Computed values

AM05 gives CuAlGe [No. 216] a near-Fermi-level density of states (DOS, window half-width ≈ 0.2 eV) of 0.210 states/eV per atom and a mean magnitude of the group velocity on the Fermi surface of 7.547 10⁵ m/s.
rSCAN predicts that Zr<sub>2</sub>OS [No. 194] has a near-Fermi-level density of states (DOS, window half-width ≈ 0.2 eV) of 0.356 states/eV per atom.